First-principles data

According to LDA, HfZr2WF12 [R-3m] (-1.5% uniaxial strain parallel to [1-100]) has a calculated E_g of 0.00 eV.
At the PBE level, an isolated sheet of BiSbSe3 shows a calculated direct band gap of 1.095 eV.
At the SCAN level, Mg2TiGeO6 [R3] (under uniaxial strain of +1.6% in the [0001] direction, other dimensions fixed) shows a directionally averaged hole effective mass (harmonic mean) of 1.499 m0.
According to r2SCAN+D3(BJ), Ga3AlAs4 [P-4m2] (-1% biaxial strain in the (001) plane) (remark: without LO-TO splitting) has a maximum zone-center phonon frequency (no LO-TO splitting) of 397 cm^-1.
According to PBE, Nb2CSn MAX phase has a volume of 16.1 Å^3/atom.
According to PBEsol, Sr2HfTiO6 [Pmm2] (ε_biax = +3% in the (001) plane) has an elastic strain energy of 24.09 meV per atom and an average of the two in-plane principal stresses (tension taken as positive) of 9.807 GPa.
At the PBE level, InCu3O2 [R-3m] (under 5 GPa) shows a mean density of states in a window of roughly ±0.2 eV centred on E_F of 0.109 states/eV per atom.
According to MACE-MPA-0 (machine-learned potential), SrPbRu2O6 [I-42m] (ε_biax = -1% in the (110) plane) has an elastic strain energy of 1.800 meV per atom and an average of the two in-plane principal stresses (tension taken as positive) of -2.289 GPa.